Calculated properties

## orthorhombic BaSiO₃ (P2₁2₁2₁)
DFT-r2SCAN results
magnetic moment: 0.00 Bohr magnetons per atom

## orthorhombic Y₃Ge₇ (Cmmm), (131) face
DFT-r2SCAN results
E_surf: 0.81 J m⁻²